DFT results

Q: What does DFT-PBE give for a neutral Ga-on-As antisite (site 3 of 3) in Ga2Al2PAs3 in P1 (32-atom cell) (remark: doubtful: the moment doesn't fit the electron count, so bands are partly filled on this k-mesh)?
A: The theoretical highest occupied to lowest unoccupied eigenvalue gap is 0.000 eV.